DFT-PBEsol gives the (010) surface of Ga2Zn3Mg3 (#63) (10.2 Å film) (remark: doubtful) a work function φ of 3.75 eV.
DFT-PBEsol gives a Cu-for-Mo substitution (Cu_Mo) (site 1 of 2) in MoN (#159) (1 in 16) a unit-cell parameter a of 5.686 Å, a lattice parameter c of 5.601 Å, a mean dopant-site bond length (CN = 6) of 2.190 Å and a ΔV_atom/V_atom of -0.284 %.
hybrid DFT (HSE06) gives a Cl-for-F substitution (Cl_F) (next to 1 Sc) in CoAg2ScF7 (#74) (1 in 28) (remark: not the ground state) a computed largest energy gap near the Fermi level of 3.188 eV, a M_tot per cell of 12 μB and a highest spin moment of any atom of 2.729 μB.
PBE0-1/3 gives a Ge-for-B substitution (Ge_B) (site 2 of 2) in β-NiB4O7 (6.25% Ge) a computed E_LUMO − E_HOMO of 1.782 eV, a M_tot per cell of 7 μB and a highest spin moment of any atom of 1.798 μB.
DFT (r2SCAN) predicts that CdRbSbCl6 (#149) has a unit-cell parameter a of 6.898 Å, a lattice parameter c of 7.173 Å, a D_calc of 2.991 g/cm3, a ⟨dNN⟩ of 2.721 Å and a Cl–neighbour distance averaged over the 2 closest atoms of 2.657 Å.
DFT (LDA) gives PtCoHf6 (#200) (remark: doubtful: it includes the strain energy of another functional's geometry) an alloy formation enthalpy from the Pm-3n parent compounds Hf3Pt and Hf3Co of 4.834 meV atom⁻¹.
hybrid DFT (HSE06) gives a neutral missing O atom (V_O) (next to 1 Fe) in Fe2YO4 (#12) (28-atom cell, from the pure elements) (remark: doubtful: it includes the strain energy of another functional's geometry) a defect formation energy of 3.24 eV.
AM05 predicts that a neutral missing Pt atom (V_Pt) in a sheet of NiPt3O8 (36-atom cell) (remark: doubtful) has a M_tot per cell of 1.974 μB.
DFT-PBEsol predicts that a Eu-for-Ba substitution (Eu_Ba) in InPt4Ba (#216) (1 in 4) has a DOS within ~0.4 eV of EF of 0.650 states/eV per atom, a spin polarization P close to the Fermi level of 43.15 %, a M_tot per cell of 6.527 μB and a highest spin moment of any atom of 6.589 μB.
DFT (LDA) gives the (101) surface of Y5Sn3 (I4/mcm) (5.4 Å film) a work function φ of 3.59 eV.
r²SCAN-L predicts that PdPt2F9 (P321) (remark: doubtful: it includes the strain energy of another functional's geometry) has an alloy formation enthalpy from the P321 parent compounds PdF3 and PtF3 of -55.82 meV atom⁻¹.
DFT-PBEsol predicts that an Au-for-Pd substitution (Au_Pd) (14-fold site) in Pd3B (#62) (1 in 24) has a ΔE_sub of 0.52 eV.
DFT (r2SCAN) gives a Ta-for-Nb substitution (Ta_Nb) (next to 4 Nb and 12 V) in MoV8Nb3 (#156) (1 in 9) a ΔE_sub of -0.23 eV.
hybrid DFT (HSE06) gives the (110) surface of NiRuTi2Sb2 (#122) (8.5 Å film) an IP of 4.52 eV.
DFT-PBEsol gives the (100) surface of NiCoIr2 (#119) (7.2 Å film) a ⟨dNN⟩ of 2.499 Å, an extent of the slab's atomic coordinates along the surface normal of 5.354 Å and a closest atom–atom distance of 2.480 Å.
DFT (LDA) gives a Lu-for-Mo substitution (Lu_Mo) in MoMgN2 (#194) (1 in 8) a computed E_LUMO − E_HOMO of 0.000 eV.